YZr₅Ti₆Ir₆ in P1̄, far pair by MS-B86bl -> average DOS within approximately ±0.4 eV of the Fermi level 0.766 states/eV per atom
As₄Sb₄TeSe₅ in P2/m by rVV10 -> average distance d_avg from Te to the 6 nearest atoms 3.156 Å, average distance d_avg from Se to the 6 nearest atoms 3.092 Å
Hf2Ni2AlSb in I-42d by DFT (PBEsol) (remark: without LO-TO splitting) -> ω_max(Γ) 325 cm^-1
YCu₂Si₂ in I4/mmm, (100) face, 7.9 Å film by r2SCAN meta-GGA -> surface energy σ 1.78 J/m2
L10 PdHg by MACE-MPA-0 (machine-learned potential) -> C44 51.94 GPa, polycrystalline Poisson's ratio ν (Hill average) 0.379, polycrystalline longitudinal elastic wave velocity vl 3.279 km s⁻¹, transverse acoustic velocity vT in polycrystalline form 1.449 km s⁻¹, ΘD (elastic) 185.7 K
CdHg₅Te₆ in P3m1, neutral mercury-on-tellurium antisite defect (Hg_Te) (site 3 of 6), 36-atom cell, from the pure elements by r2SCAN+D3(BJ)-ATM+SOC (remark: doubtful: it includes the strain energy of another functional's geometry) -> E_form 1.78 eV
AsOF in P2₁/c, phosphorus substitutional on oxygen (P_O), 12.5% P by mBJ -> total magnetization of the cell 1 μ_B, largest atomic spin magnetic moment 0.419 μ_B
InAlPSb in P2₁/m, (010) face, 9.9 Å film by HSE12+SOC -> average DOS within approximately ±0.2 eV of the Fermi level 0.244 states/eV per atom